Within r²SCAN ΔSCF, an N atom (bonded to 5 Ta at 2.10 to 2.20 Å; 3.0 Å from the defect's centre; in the electrode's outer plane) at C on O's site (2.1 Å into the amorphous Al2O3 from the electrode's outer plane) in a stack of amorphous Al2O3 between TaN(001) electrodes with 4.8 more O per nm² (remark: atoms' shifts narrowly missed their lab check; one small model of the interface; the stack has a lower, rebuilt form) is found to have a N 1s BE (vs. E_F, calibrated to one measured line) of 397.61 eV and a ΔE_B(N 1s) relative to the electrode-interior average without the defect of -0.54 eV.

A surface Al atom (bonded to 3 O, and to Br of the adsorbate; 0.2 Å above the adsorbate-free surface's top heavy atom) beside intact adsorbed Br2 on clean α-Al2O3(0001) slab (surface coverage 0.73 nm⁻²) was studied in r²SCAN on r²SCAN+rVV10 geometries, where its ground-state q_Bader(Al) equals 2.45 e and its QTAIM charge of Al in the presence of the core hole, including the hole's charge equals 2.83 e.

an unsupported (101) nanosheet comprising 8 cationic layers of orthorhombic Pca21-HfO2 (polar axis along c, 3 HCl adsorbed on each surface per 36 Å² cell) was studied in r²SCAN+rVV10 (remark: not checked against measurements; it may have no barrier to the lower form; only metastable), where its percent change in the distance between cation planes 1 and 2 with respect to the bulk (counting from the positively polarized surface) equals 3.2 %, its percent change in the distance between cation planes 2 and 3 with respect to the bulk (counting from the positively polarized surface) equals 16.8 %, its percent change in the distance between cation planes 3 and 4 with respect to the bulk (counting from the positively polarized surface) equals -7.7 %, its percent change in the distance between cation planes 4 and 5 with respect to the bulk (counting from the positively polarized surface) equals 2.9 %, its percent change in the distance between cation planes 5 and 6 with respect to the bulk (counting from the positively polarized surface) equals 1.3 % and its percent change in the distance between cation planes 6 and 7 with respect to the bulk (counting from the positively polarized surface) equals 1.4 %.

Within r²SCAN+rVV10, an unsupported 6-cation-layer Hf0.5Zr0.5O2 (001) slab cleaved from the monoclinic P21/c phase (Hf and Zr on alternating planes, 2×1 lateral cell, bare faces, 2 Sc_Hf + 1 V_O in each 53 Å² cell, dopants in the first subsurface cation plane of the face that had the lower vacuum level prior to doping) (remark: not checked against measurements) is found to have an average bond-vector distortion on doping, cation layer 1 counted from the higher-vacuum-level face of the undoped film of 0.02 Å, an average bond-vector distortion on doping, cation layer 2 counted from the higher-vacuum-level face of the undoped film of 0.03 Å, an average bond-vector distortion on doping, cation layer 3 counted from the higher-vacuum-level face of the undoped film of 0.05 Å, an average bond-vector distortion on doping, cation layer 4 counted from the higher-vacuum-level face of the undoped film of 0.12 Å, an average bond-vector distortion on doping, cation layer 5 counted from the higher-vacuum-level face of the undoped film of 0.43 Å and an average bond-vector distortion on doping, cation layer 6 counted from the higher-vacuum-level face of the undoped film of 0.75 Å.

Within DFT-r2SCAN, a Ga atom (bonded to 4 O; 2.60 Å from the defect) at interstitial H (charge +1; as a hydroxyl; nearest metals Ga at 2.6 Å, Ga at 2.6 Å, Ga at 2.7 Å, Ga at 3.1 Å and In at 3.3 Å) in amorphous ternary oxide containing indium and gallium in a mole ratio of 1 to 2 (remark: such values missed their lab check; a learned potential made the glass; includes a lasting rearrangement of the glass) is found to have a ⁷¹Ga quadrupole coupling C_Q (eQV_zz/h) of -28.1 MHz and a η_Q of 0.64.

Ge-Si bond breaking by NH2O⁻(aq) in SiGe modeled as a GeH3-SiH3 cluster (extra explicit H2O: 3, etchant: 1 mol/L, pathway: direct, no adduct) was studied in ωB97M-V/SMD//B3LYP-D4 (remark: this method missed its lab check; ωB97M-V's barriers for Ge and SiGe are far above those from measured etch rates), where its gas-phase electronic term ΔE‡_gas of the Gibbs energy of activation at 25 °C equals 61.4 kJ/mol, its continuum solvation contribution to the Gibbs energy of activation at 25 °C equals 26.2 kJ/mol, its zero-point energy contribution to the Gibbs free energy of activation at 25 °C equals -11.2 kJ/mol, its thermal enthalpy contribution to ΔG‡ at 25 °C equals 3.7 kJ/mol and its entropic contribution (−TΔS‡) to the Gibbs free energy of activation at 25 °C equals 39.5 kJ/mol.

Within DFT-HSE06, Cr_Mo + H adatom pair in a suspended 2H-MoSe2 monolayer (remark: the same atoms are lower as another defect; such values missed their lab check) is found to have a (0/-1) defect level above the top of the valence band of 1.43 eV, a (0/-1) defect level below the bottom of the conduction band of 0.54 eV and a vacuum-aligned ε(0/-1) of -4.29 eV.

Within rev-vdW-DF2, Zn substituted for one Ti atom 4.2 Å below the TiN(100) surface is found to have a height of the zinc atom over the uppermost atoms of the pristine surface of -4.28 Å, an off-center displacement of Zn of 0.03 Å, a distance between Zn and the closest N atom of 2.13 Å, a net charge on zinc (Bader partitioning) of 1.13 e and a max. host atom displacement of 0.07 Å.

An ordered monolayer of the amine C8H19N (R-NH2 → RNH2*, R = octyl) on adsorbate-free rutile-type SnO2(110) was studied in rev-vdW-DF2 (remark: not checked against measurements; sensitive to the slab's thickness; a small difference, which magnifies errors; at one density or more, not every molecule is bonded to the surface), where its ΔE_rxn per additional molecule for a coverage change from 3.11 to 4.66 nm⁻² (exothermic if negative) equals -0.9 eV.

N on O's site next to S on O's site in β-Ga2O3 in C2/m (in its lowest form at each charge) was studied in DFT-HSE06 (remark: its two charges lie on unlike sites or axes; not checked against measurements), where its Fermi level above E_V at which the stable charge state changes between +3 and +1, for a hydrostatic volume change of -1.5% equals 1.254 eV, its Fermi level above E_V at which the stable charge state changes between +3 and +1, for a hydrostatic volume change of +1.5% equals 1.297 eV, its defect level E(+3/+1) − E_v, (001) biaxial strain of -2% equals 1.492 eV, its defect level E(+3/+1) − E_v, (001) biaxial strain of +2% equals 0.942 eV, its CTL (+3/+1) referenced to the valence band edge at -1% strain, uniaxial loading along [100] equals 1.340 eV and its CTL (+3/+1) referenced to the valence band edge at +1% strain, uniaxial loading along [100] equals 1.206 eV.

Within DFT-r2SCAN, a freestanding (11-20) thin film (t = 1.07 nm) of hexagonal Al3Ir in P6_3/mmc, No. 194 (5-layer slab at 300 K, current in the [1-100] direction, from site projections within atomic spheres) is found to have a fraction of the ballistic conductance carried by layer 1 from the top (Al/Ir) of 25.9 %, a fraction of the ballistic conductance carried by layer 2 from the top (Al/Ir) of 16.2 % and a fraction of the ballistic conductance carried by layer 3 from the top (Al/Ir) of 15.8 %.

Within harmonic transition-state theory on optB88-vdW//rev-vdW-DF2, cyclo[CCCH2CH2CCH(O)CH2CH2]* + * → cyclo[CCCH2CH2CH(O)CCH2CH]* + H* over Ir(100) (remark: the same calculation in rev-vdW-DF2 missed its lab check on barriers) is found to have a decadic logarithm of the forward rate coefficient in s⁻¹ at 200 °C of 6.4, a decadic logarithm of the forward rate coefficient in s⁻¹ at 300 °C of 7.6, a decadic logarithm of the forward rate coefficient in s⁻¹ at 400 °C of 8.5 and a log₁₀(k_−1/s⁻¹), reverse step, per site with θ = 1 for each reacting adsorbate, T = 300 °C of 4.6.

Within r²SCAN on HSE06 geometries, the Mg(Si)-O(C) complex in 4H-silicon carbide in P6_3mc, No. 186 (4H polytype, charge +1, spin 1/2, on the hexagonal site of C and the quasi-cubic site of Si, about C1 symmetry, nucleus: Mg with 3 C at 2.05 to 2.16 Å and 1 O at 2.09 Å, part of the defect, 2.16 Å from the atom with the most spin) (remark: the isotropic part lacks core polarization) is found to have a ²⁵Mg isotropic hyperfine coupling constant of 5.33 MHz and a b(²⁵Mg) = (A∥ − a)/2 of -3.26 MHz.

Within HISS, an O vacancy near the interface of GeO2 on Ge(111) (0.6 Å into the amorphous GeO2 from interface 1, at a site bonded to 2 Ge) (remark: one site in one model; shallow levels aren't counted) is found to have a most stable charge state over the full Ge bandgap of 0.00 e.

the reaction MoO2Br2* → MoOBr2* + O* on Si-terminated tetragonal MoSi2(112) precovered with 8.1 Cl per nm² (1.24 nm² cell) was studied in r²SCAN+rVV10//rev-vdW-DF2 (remark: the same calculation in rev-vdW-DF2 missed its lab check on clean surfaces' barriers; the surface itself rearranges; an adsorbed state may be short-lived; the layer has a lower arrangement that the search missed; the layer rearranges into a higher form than its reference, and a lower one may exist; may include a further rebuilding of the surface; the top lies below the separated reactants or products), where its activation barrier relative to the adsorbed reactant equals -0.03 eV.

a shorted metal-ferroelectric-metal structure of Pca2_1 ZrO2(001) with Mo(110) as top and bottom electrodes (8 cation planes thick, bcc Mo strained to fit the film, abrupt single-domain model, polarization counted from cubic fluorite, with 1 O added for each outermost cation at its top interface, polarized toward the top interface) was studied in TASK on r²SCAN+rVV10 geometries (remark: not checked against measurements), where its out-of-plane internal field E_int in the film (positive if parallel to the polarization) equals 0.2 MV/cm.

Within r²SCAN+rVV10//rev-vdW-DF2, Al(CH3)3 adsorbed on the CH3CH(CH3)O-precovered Al-terminated Al3Ti(110) surface (3.6 CH3CH(CH3)O/nm²) (slab cell with a surface area of 1.4 nm²) (remark: the same calculation in rev-vdW-DF2 missed its lab check on clean surfaces; an adsorbed state may be short-lived) is found to have an adsorption energy (negative values indicate binding) of -0.44 eV.

The Sn(Zn) defect in sphalerite (zinc sulfide) (charge 0, atom: S with 3 Zn at 2.30 to 2.32 Å and 1 Sn at 2.69 Å, 2.7 Å from the defect) was studied in PBEsol ΔSCF on r²SCAN geometries (remark: such values missed their lab check, which had only other elements), where its S 2p core-level shift (CLS) referenced to the ideal bulk crystal equals -0.55 eV.

La on Zr's site next to Si on Hf's site in HfZrO4 in Pc (polar orthorhombic phase, Hf and Zr in alternate (001) planes, charge -1) was studied in DFT-r2SCAN (remark: such values missed their lab check, which had only other elements), where its Zr 3d E_B(defective) − E_B(pristine) in the initial-state picture for an atom 3.9 Å from the defect centre equals 0.09 eV, its Hf 4f E_B(defective) − E_B(pristine) in the initial-state picture for an atom 4.6 Å from the defect centre equals -0.35 eV and its Zr 3d E_B(defective) − E_B(pristine) in the initial-state picture for an atom 4.9 Å from the defect centre equals -0.38 eV.

The 24 Ga atoms in amorphous ternary oxide containing gallium and zinc in a mole ratio of 1 to 2 (pristine, quenched model 5) was studied in DFT-r2SCAN (remark: not checked against measurements; a learned potential made the glass), where its site-averaged Ga 1s binding energy shift ΔE_B neglecting final-state effects for the 18 atoms with a first coordination shell of 4 O, relative to the overall Ga average equals 0.00 eV and its site-averaged Ga 1s binding energy shift ΔE_B neglecting final-state effects for the 5 atoms with a first coordination shell of 5 O, relative to the overall Ga average equals 0.01 eV.

The removal of one surface atom as H2O(g) on initially clean (010) facet of α-phase MoO3 with HBr adsorbed to a surface density of 5.4 × 10¹⁴ molecules/cm² (1.29 nm² slab cell) was studied in HSE06//r²SCAN+rVV10 (remark: not checked against measurements; a rebuilt layer, which a real surface needn't reach; an upper bound; the slab may be too thin), where its removal energy of the most easily removed site found, with surface species providing any ligands equals 1.48 eV.

Within LAK ΔSCF on r²SCAN geometries, an O atom (of a hydroxyl; neighbours Ga at 1.99 Å (which has 6 O), In at 2.21 Å (5 O), In at 2.51 Å (6 O); H at 0.982 Å; 0.98 Å from the defect) at interstitial H (charge +1; as a hydroxyl; nearest metals Ga at 2.4 Å, In at 2.6 Å, In at 2.7 Å, Zn at 2.8 Å and In at 3.0 Å) in amorphous In-Ga-Zn oxide (In:Ga:Zn = 3:1:1) (remark: a learned potential made the glass; without the cell's charged background, about 0.2 eV higher per unit of positive charge) is found to have a XPS chemical shift ΔE_b of the O 1s level relative to its mean in the defect-free film of 1.79 eV.

an Al vacancy near the interface of SiO2 on the polar faces of Al0.25Ga0.75N (1.4 Å into the Al0.25Ga0.75N from interface 2, the N face, (000-1), of Al0.25Ga0.75N against SiO2, at a site bonded to 4 N) was studied in DFT-HSE06 (remark: one site in one model; this method missed its lab check), where its thermodynamic charge transition level ε(-1/-2) referenced to the Al0.25Ga0.75N valence band maximum equals 2.11 eV, its E_CBM(Al0.25Ga0.75N) − ε(-1/-2) equals 1.61 eV, its E_t − E_v (-1/-2), a-SiO2 equals 3.00 eV, its trap depth below the conduction band of amorphous SiO2, -1/-2 transition equals 4.47 eV, its thermodynamic charge transition level ε(-2/-3) referenced to the Al0.25Ga0.75N valence band maximum equals 2.99 eV and its E_CBM(Al0.25Ga0.75N) − ε(-2/-3) equals 0.73 eV.

The Se(Si)-O(i) complex in silicon-I (charge +1, spin 1/2, about Cs symmetry, nucleus: Si with 3 Si at 2.33 to 2.35 Å and 1 Se at 2.59 Å, with the most spin, mean of 2 alike) was studied in DD-PBE0 on HSE06 geometries (remark: probably depends on the cell's size), where its Voronoi spin population of the atom equals 0.146 electrons.

Within optB88-vdW//rev-vdW-DF2, the reaction Ru(Me-amd)* → Ru(CH3NC(CH3)NCH2)* + H* on Al/Ru-terminated RuAl(110) (Me-amd: N,N'-dimethylacetamidinate) (remark: this method puts whole depositions too far uphill) is found to have a reaction energy with each species adsorbed separately of -0.26 eV.

Within RPBE on r²SCAN geometries, the Ga(i) defect in cubic hafnium nitride (HfN) in Fm-3m, No. 225 (remark: not checked against measurements; it pushes an atom of N off its site) is found to have a solution energy of Ga relative to bulk Ga of 8.14 eV.

Vacancy-assisted bismuth migration in cubic rhodium aluminide (RhAl) in Pm-3m, No. 221 (at a Rh lattice site with a paired Rh vacancy, rich limits bounded by the pure elements or by spontaneously forming vacancies, no competing compounds included) was studied in optB86b-vdW on r²SCAN geometries (remark: the same calculation in r2SCAN missed its lab check; may not be converged with the cell's size; an upper bound; diffusion in real samples may be far faster), where its Q with thermal equilibrium vacancies (Rh-rich limit) equals 4.52 eV and its Q with thermal equilibrium vacancies (Al-rich limit) equals 2.79 eV.

nitrogen on the oxygen site with added hydrogen near the interface of a-HfO2 on a-In3GaZn2O8 (2.6 angstroms inside the In3GaZn2O8 (amorphous) from interface 1) was studied in DFT-HSE06 (remark: one site in one model; the passivant doesn't stay bonded at the defect; a nearby site is lower; a lower state of another sort isn't counted; includes a wider rearrangement of the stack; this method missed its lab check), where its E_t − E_v (+6/+5), a-In3GaZn2O8 equals 1.07 eV.

Within rev-vdW-DF2, the band of the Hf-N stretch of N bonded to two C and Hf (mixed with the rock of CH3 bonded to N; symmetric N-C stretch of CH3 bonded to N; one mode per cell) at the reacting site after the step Hf(NMe2)4 → Hf(NMe2)3* + NMe2* on clean (100) face of germanium with p(2×2)-ordered buckled dimers (1.3 nm² per periodic cell) (remark: the product may have lower forms) is found to have a harm. freq. of 536 cm-1.

gaseous SbH2(NHtBu) (name: (tert-butylamido)dihydridoantimony) was studied in ωB97M-V//ωB97X-D3(BJ) (remark: the ion is at best metastable), where its energy change of the cation on relaxation from the neutral geometry equals -0.67 eV.

Within CCSD(T)//ωB97X-D3(BJ), the gas-phase dissociative ionization e⁻ + Ru(CO)(PMe3) → Ru(PMe3) + CO⁺ + 2 e⁻ (remark: not checked against measurements; some of this molecule's thresholds have a large triples correction; a ground state's spin is unsure) is found to have a thermodynamic threshold energy at 0 K of 16.37 eV.

Within rev-vdW-DF2 with HSE06 band edges, the Al(Zn) defect in cubic ordered Mg0.125Zn0.875Se in F-43m, No. 216 (ordered-alloy host, defect on the 24g position with 4 Se neighbours (mean distance 2.46 Å), pure elements as chemical-potential references, Δμ = 0) (remark: not checked against measurements) is found to have a formation energy ΔE_f with the Fermi level at the center of the bandgap of -0.43 eV and a q minimizing the formation energy E_f(q) at E_F = E_g/2 above the VBM of 1 e.